DFT results

S substituting for O in monoclinic hafnia (charge -1, spin 1/2, on the O site with 3 Hf at a mean 2.08 Å, about C1 symmetry, nucleus: Hf with 7 O at 2.06 to 2.27 Å, 3.13 Å from the atom with the most spin) was studied in r²SCAN on HSE06 geometries (remark: hardly checked against measurements for such a metal; the orbital term is left out, and may be large; the isotropic part lacks core polarization), where its A_iso(¹⁷⁷Hf) equals -29.1 MHz and its ¹⁷⁷Hf anisotropic hyperfine parameter b (A∥ = a + 2b) equals 5.23 MHz.
N substituting for O in zircon-type hafnium silicate (charge +2, spin 1/2, about C1 symmetry, nucleus: Hf with 8 O at 2.03 to 2.49 Å, 3.4 Å from the atom with the most spin) was studied in r²SCAN on HSE06 geometries (remark: a lower, rearranged state exists; the isotropic part lacks core polarization), where its A_iso(¹⁷⁷Hf) equals 5.46 MHz and its ¹⁷⁷Hf anisotropic hyperfine parameter b (A∥ = a + 2b) equals 1.04 MHz.
A complex of C substituting for O and an O vacancy in HfZrO4 (HZO) (space group Pc) (polar orthorhombic phase, Hf and Zr in alternate (001) planes, charge -1, spin 1/2, on the O site with 1 Hf and 2 Zr at a mean 2.11 Å and the O site with 2 Hf and 2 Zr at a mean 2.19 Å, about C1 symmetry, nucleus: Hf with 6 O at 2.09 to 2.29 Å and 1 C at 2.15 Å, 6.14 Å from the atom with the most spin) was studied in DD-PBE0 on HSE06 geometries (remark: this charge is never the stable one; the isotropic part lacks core polarization), where its A_iso(¹⁷⁷Hf) equals 41.1 MHz and its ¹⁷⁷Hf anisotropic hyperfine parameter b (A∥ = a + 2b) equals 1.47 MHz.